* Rh2TeO6 [P4_2/mnm, #136]: r²SCAN shifted to the HSE06 gap refractive index at long wavelengths 2.55, electronic permittivity 6.49, refractive index at 589 nm 2.70, birefringence at long wavelengths 0.221, birefringence at 589 nm 0.307, onset of direct absorption at 1 per μm 1.81 eV
* Sr2CuO2Cl [R-3m]: r²SCAN shifted to the HSE06 gap refractive index at long wavelengths 1.81, electronic permittivity 3.27, refractive index at 589 nm 1.86, birefringence at long wavelengths 0.067, birefringence at 589 nm 0.084, Abbe number 23